Calculated properties

In5AlP3As3 (P1), neutral In vacancy (site 3 of 5), 24-atom cell, from the pure elements; MACE-MPA-0 (machine-learned potential); E_form 3.0 eV